Calculations on the (1 1 1) face of cubic argentous oxide in Pn-3m (film thickness 11.1 Å) with DFT-PBE yield a surface energy of 0.48 J/m2.
With DFT (r2SCAN), we obtain for the (11-20) surface of wurtzite MgTe in P63mc (9.2 Å film) an ionization energy of 6.22 eV.
Calculations on Ag5SnPbO6 in P312 with DFT (r2SCAN) yield a lattice constant a of 5.853 Å and a lattice constant c of 6.437 Å.
Calculations on an isolated sheet of NbWS4 in Pmma (thickness 1 layer) with r²SCAN+rVV10 yield a work function of 6.08 eV.
With DFT-PBE, we obtain for a neutral S interstitial in CoSbS in P213 (24-atom cell, from the pure elements) a defect formation energy of 3.33 eV.
With PBE+D3, we obtain for the (1 0 0) face of LiCuO in I4/mmm (film thickness 8.5 Å) a work function of 5.43 eV.
With DFT (LDA), we obtain for a Sb substitutional on Si (Sb_Si) in orthorhombic platinum monosilicide in Pnma (25% Sb doping) a density of states within about 0.4 eV of the Fermi level of 0.303 states/eV per atom.
With DFT (r2SCAN), we obtain for a neutral Mo vacancy (V_Mo) in ordered W0.6Mo0.4Si2 in C2/m (30-atom simulation cell) (remark: doubtful: the average over energy may be far from the value at the Fermi level itself, and can even change the other way) a density of states within about 0.4 eV of the Fermi level of 0.152 states/eV per atom.
With DFT-PBE, we obtain for BaSr2Sn3O9 in P-3m1 a density of 6.365 g/cm³, a mean distance to the nearest neighbour of 2.226 Å, a lattice constant a of 5.848 Å, a lattice constant c of 7.158 Å and a mean distance from Sn to its 6 nearest neighbours of 2.068 Å.
With rev-vdW-DF2, we obtain for an isolated sheet of SnPtS4 in C2/m (thickness 1 layer) an ionization energy of 6.26 eV.
With PBE+D3(BJ), we obtain for the (10-10) face of 4H-carborundum (H-terminated 10.7 Å slab) an ionization energy of 5.02 eV.
Calculations on GaAlNP in P2221 with DFT (r2SCAN) yield a shear modulus (Hill average) of 73.98 GPa, a Young's modulus (Hill average) of 185.5 GPa, a highest zone-centre vibration of the computed cell of 558.6 cm⁻¹, a Poisson's ratio (Hill average) of 0.254, a Vickers hardness (empirical estimate) of 11.17 GPa and a longitudinal speed of sound in a polycrystal of 7.596 km/s.